Simulation summary

* C15 V2Hf: DFT-PBEsol density of states within about 0.4 eV of the Fermi level 1.960 states/eV per atom